With HISS, we obtain for a Si dangling bond (backed by two O and one Si) with added S near the interface of SiO2 on Si0.75Ge0.25(110) strained to Si (1.4 Å into the amorphous SiO2 from interface 1) (remark: one site in one model; one charge is only metastable; a lower structure may be missing; the passivant also bonds to other atoms; the same calculation in HSE06 missed its lab check) a transition level above valence band of Si0.75Ge0.25 (0/-1) of -0.20 eV. Calculations on a Si vacancy near the interface of pseudomorphic Si0.75Ge0.25 on Si(001) (3.4 Å into the Si0.75Ge0.25 from interface 1) with HISS (remark: one site in one model; a metastable level in HSE06; a nearby site is lower; a lower state of another sort isn't counted; the same calculation in HSE06 missed its lab check) yield a transition level above valence band of Si0.75Ge0.25 (0/-1) of 0.80 eV and a transition level above valence band of Si0.75Ge0.25 (-1/-2) of 0.43 eV.